formula	symmetry	system	theory	remark	result
amorphous InGaZnO4	-	Ga atom (bonded to 4 O; 3.81 Å from the defect) at an O vacancy holding one H (charge -1; as H on metal; the missing O was bonded to 3 In and 1 Ga; nearest metals In at 1.6 Å, In at 1.8 Å, In at 2.2 Å, Zn at 3.5 Å and Ga at 3.6 Å)	r2SCAN	not checked against measurements; a learned potential made the glass; metals trap two of the electrons, and in HSE06 such forms are almost never as stable as charge +1; without the cell's charged background, about 0.2 eV higher per unit of positive charge; with the core hole its sign may differ	ΔEB(Ga 1s, initial state) with respect to the pristine-film Ga average 0.01 eV; initial-state Ga 1s core-level shift (CLS) from the same atom's binding energy in the pristine structure 0.02 eV
WSi2	#139	randomly distributed substitutional Ge on Si sites, 5.8 per 100 lattice sites, or 9% of the Si sites	PBEsol	-	atomic RMSD from ideal lattice sites 0.02 Å; largest principal strain against the perfect crystal at equal volume (in any cell, uncertain by up to 2 points) 0.1 %